DFT results

LaZrCo2Pb2 (space group P-3m1) by HSEsol -> atomic volume 21.0 Å³ per atom
CaAl₂Ge₂O₈ (space group P3̄) by PET-OMat-S (machine-learned potential) -> shear modulus (VRH average) 39.81 GPa, Young's modulus (Voigt–Reuss–Hill average) 103.9 GPa, C11 165.5 GPa, C12 75.71 GPa, C13 45.59 GPa, C33 144.6 GPa